First-principles data

Task: estimate the LAK on r2SCAN geometries result for an In atom (with a share of the trapped electrons; neighbours O at 2.21, 2.31 and 2.37 Å; nearest metal In at 3.52 Å; 2.91 Å from the defect) at interstitial H (charge -1; as a hydroxyl; nearest metals Ga at 2.4 Å, Zn at 2.7 Å, In at 2.7 Å, In at 2.9 Å and Ga at 2.9 Å) in low-density amorphous InGaZnO4 (4.75 g/cm³) (remark: such values missed their lab check, which had only other elements; a learned potential made the glass; it may ionize in a larger cell; metals trap two of the electrons, and in HSE06 such forms are almost never as stable as charge +1; the sign means little, as η is near 1).
Answer: quadrupole coupling C_Q of ¹¹⁵In -184 MHz and field-gradient asymmetry η 0.99